formula  symmetry  theory  result
Sc₂VAsO₈  #119  DFT (PBEsol)  onset energy of strong light absorption (abs. coeff. 10/μm) 3.703 eV; reflectance R at λ = 589 nm 15.21 %; 589 nm refractive index 2.278; Im(ñ) at 589 nm 0.000; 193 nm refractive index 2.384
O1-NiO₂  #164  HLE16  onset energy of strong light absorption (abs. coeff. 10/μm) 1.399 eV; reflectance R at λ = 589 nm 59.24 %; 589 nm refractive index 4.525; Im(ñ) at 589 nm 3.726; 193 nm refractive index 1.034; Im(ñ) at 193 nm 1.759
Ga₂AlB₂P₅  #8  hybrid DFT (HSE06)  onset energy of strong light absorption (abs. coeff. 10/μm) 3.733 eV; reflectance R at λ = 589 nm 27.20 %; 589 nm refractive index 3.180; Im(ñ) at 589 nm 0.005; 193 nm refractive index 2.624; Im(ñ) at 193 nm 3.433
IrRh₃P₈  #1  DFT (r2SCAN)  onset energy of strong light absorption (abs. coeff. 10/μm) 1.507 eV; reflectance R at λ = 589 nm 45.43 %; 589 nm refractive index 4.859; Im(ñ) at 589 nm 1.134; 193 nm refractive index 1.842; Im(ñ) at 193 nm 2.342
Ba3SiS4O  R3m  DFT (PBEsol)  onset energy of strong light absorption (abs. coeff. 10/μm) 3.295 eV; reflectance R at λ = 589 nm 17.65 %; 589 nm refractive index 2.449; Im(ñ) at 589 nm 0.000; 193 nm refractive index 2.086; Im(ñ) at 193 nm 1.916
BeGeP₂  #43  DFT (r2SCAN)  onset energy of strong light absorption (abs. coeff. 10/μm) 2.902 eV; reflectance R at λ = 589 nm 31.08 %; 589 nm refractive index 3.520; Im(ñ) at 589 nm 0.006; 193 nm refractive index 1.747; Im(ñ) at 193 nm 2.962
BaAlSiH  #156  SCAN0  onset energy of strong light absorption (abs. coeff. 10/μm) 2.495 eV; reflectance R at λ = 589 nm 32.63 %; 589 nm refractive index 3.665; Im(ñ) at 589 nm 0.000; 193 nm refractive index 1.305; Im(ñ) at 193 nm 2.123
ordered Hg₀.₂Zn₀.₈S₀.₂Te₀.₅Se₀.₃  #5  mBJ  onset energy of strong light absorption (abs. coeff. 10/μm) 2.371 eV; reflectance R at λ = 589 nm 24.56 %; 589 nm refractive index 2.942; Im(ñ) at 589 nm 0.243; 193 nm refractive index 2.088; Im(ñ) at 193 nm 2.071